Computed values

Within DFT (r2SCAN), an O atom (bonded to 1 In, 1 Ga and 1 Zn; 3.04 Å from the defect) at an O vacancy (charge 0; the missing O was bonded to 1 In, 1 Ga and 2 Zn; nearest metals Ga at 1.5 Å, Zn at 1.8 Å, In at 2.3 Å, Zn at 2.6 Å and Ga at 3.4 Å) in amorphous InGaZnO4 generated with a cooling rate of 270 K/ps (remark: such values missed their lab check; a learned potential made the glass; the structure isn't a minimum in HSE06; includes a lasting rearrangement of the glass) is found to have a nuclear quadrupole coupling constant C_Q of ¹⁷O of 4.49 MHz and an asymmetry parameter η of the electric field gradient tensor of 0.83.